| crystal | space group | system | theory | partial charge on bismuth from Bader analysis [e] | μ(Bi) [Bohr magnetons] | defect relaxation volume [Å3] | d_min(Bi-Zr) [angstrom] | d_min(Bi-N) [angstrom] |
|---|---|---|---|---|---|---|---|---|
| ZrN | Fm-3m | Bi on N's site | r²SCAN | -1.30 | 0 | 27.0 | 2.60 | 3.29 |